Calculated properties

DFT (r2SCAN) predicts that O-deficient site (V_O) with 2 H added, close to the a-HfO2/a-Al2O3 interface (a-Al2O3 side of interface 1, d = 0.1 Å) (remark: one site in one model; a lower structure may be missing; the passivant doesn't stay bonded at the defect; includes a wider rearrangement of the stack; not checked against measurements) has a binding energy (positive if bound) relative to 2 separate atoms of interstitial H 4.6 Å into the amorphous Al2O3 (Fermi level at the VBM of amorphous HfO2) of 0.51 eV.
r2SCAN ΔSCF on r2SCAN+rVV10 geometries predicts that a surface Ta atom (bonded to H and 3 N, and to S of the adsorbate; level with the adsorbate-free surface's top heavy atom) beside reacted EtSH (split into C2H5 (on Ta), S (on Ta) and H (on Ta)) on bare θ-TaN(0001), ending in Ta (surface coverage 1.12 nm⁻²) (remark: its lab check passed, but had no case like this; the surface is metastable, as it has a lower form; its calibration, in a metal, may not carry over; other products may be lower) has a core-level Ta 4f7/2 binding energy (from the Fermi level, calibrated to one measured line) of 22.88 eV.
transition-state theory on HSE06-D3(BJ)//r2SCAN+rVV10 with a ωB97M-V cluster correction predicts that the reaction O-WCl4* + BH3 → O-WHCl3* + BH2Cl (ligand swap with a co-reactant; following O-H* + WCl5 → O-WCl4* + HCl; the grafted W is bonded to one O and one OH of the surface) on α-cristobalite SiO2(101) with single silanols (one OH per surface Si) at 4.9 per nm² (cell cross-section 1.63 nm² parallel to the surface) (remark: not checked against measurements; a lower path may exist; the products lie above the transition state) has a log10 of the rate constant of crossing the barrier in s⁻¹ (from the adsorbed state, 100 °C) of 6.8, a log10 of the rate constant of crossing the barrier in s⁻¹ (from the adsorbed state, 200 °C) of 8.4, a log10 of the rate constant of crossing the barrier in s⁻¹ (from the adsorbed state, 300 °C) of 9.5 and a log10 of the rate constant of crossing the barrier in s⁻¹ (from the adsorbed state, 400 °C) of 10.2.
rev-vdW-DF2 predicts that the c-C5H6 adsorbate on the (100) facet of Ir has a zero-point energy change on adsorption of 0.03 eV, a net Bader charge on the adsorbate of -0.17 e, a work function change on adsorption (one adsorbate per 1.19 nm²) of -0.75 eV and a highest harmonic wavenumber of the adsorbate of 3013 cm-1.
r2SCAN on r2SCAN+rVV10 geometries predicts that the reaction Se-Se + CH3OH → Se-OCH3 + H-Se of one molecule with one Se-Se bond in amorphous-phase GeSe2 (typical homopolar bond of 2.34 Å, target Se with 1 Se and 1 Ge neighbours, departing Se with 1 Se and 1 Ge neighbours, making 98° with the bond) (remark: barely checked against measurements; a learned potential made the glass; other bonds change too; probably about 0.2 eV too low, to judge by coupled cluster on molecules) has an activation barrier (from the molecule's lowest state beside the bond) of 2.35 eV.
transition-state theory on r2SCAN+rVV10 predicts that a single Sn adatom at a close-packed step on vicinal Pt(100) (remark: this method missed its lab check on barriers; the program warned about an electronic state) has a rate per path of hopping along the step's foot (25 °C) of 15000 s⁻¹, a rate per path of hopping along the step's foot (100 °C) of 680000 s⁻¹, a rate per path of hopping along the step's foot (250 °C) of 5.4e+07 s⁻¹ and a rate per path of hopping along the step's foot (400 °C) of 6.1e+08 s⁻¹.
HSE06 on r2SCAN geometries gives an O atom (bonded to 3 Ga at 1.84 to 1.94 Å) in amorphous InGaO_x (In/Ga = 1/1) (pristine, quenched model 5) (remark: such values missed their lab check; a learned potential made the glass) a quadrupole coupling C_Q of ¹⁷O of 6.13 MHz.
rev-vdW-DF2 gives the clean GaN(10-10) surface with an adsorbed Ti_4 cluster (lowest-energy isomer identified, without surface reaction) (remark: the same calculation in r2SCAN+rVV10 missed its lab check; the intact adatom is only metastable; rests on an intact structure that is metastable against reacting with the surface; the flat form isn't level) a binding energy per atom against isolated adatoms (positive if bound) of 0.00 eV and an energy to detach one atom as an isolated adatom of -0.19 eV.
optB88-vdW//rev-vdW-DF2 predicts that the overall reaction Mo(CH2CHCHCH2)3(g) + 5 NH3(g) → Mo(s) + 5 HCN(g) + 7 CH4(g) (remark: this method missed its lab check, putting depositions too far uphill) has an electronic reaction energy of 1.70 eV, a reaction free energy with each gas at 1 bar (200 °C) of -3.52 eV, a reaction free energy with each gas at 1 bar (300 °C) of -4.46 eV and a reaction free energy with each gas at 1 bar (400 °C) of -5.39 eV.
r2SCAN on r2SCAN+rVV10 geometries predicts that an F atom (in a molecule with no bond to the surface; bonded to C; F-C 1.35 Å; one of 2 alike) of intact adsorbed hexafluorobutadiene on amorphous Al2O3 with a surface OH density of 7.2 nm⁻² (surface coverage 0.90 nm⁻²) (remark: one small patch, and a learned potential made the glass; the surface is metastable, as it has a lower form) has a Bader charge of F (ground state) of -0.64 e, a Bader charge of F (with the core hole, counting its charge) of 0.07 e, an adsorbate's gain of Bader electrons with the core hole (which overstates the charge transfer) of 0.06 and a range of the initial-state F 1s shifts over the like atoms (highest less lowest) of 0.47 eV.
r2SCAN+rVV10 predicts that Be on Sb's site in orthorhombic Sb2Se3 in Pnma (on the 4c site with 6 Se neighbours at a mean 2.95 Å) has a Bader charge of the Be atom (defect charge +1) of 1.63 e and a Bader charge of the Be atom (defect charge -1) of 1.63 e.
harmonic transition-state theory on optB88-vdW//rev-vdW-DF2 gives SiH4(ads) → SiH3(ads) + H(ads) on Si-terminated tetragonal MoSi2(112), CO-precovered at 9.7 nm⁻² (1.24 nm² of surface per periodic cell) (remark: the same calculation in rev-vdW-DF2 missed its lab check on clean surfaces' barriers; the surface itself rearranges; an adsorbed state may be short-lived; the layer has a lower arrangement that the search missed; may include a further rebuilding of the surface) a log10 of the forward rate constant in s⁻¹ (200 °C) of -22.4, a log10 of the forward rate constant in s⁻¹ (300 °C) of -16.5 and a log10 of the forward rate constant in s⁻¹ (400 °C) of -12.3.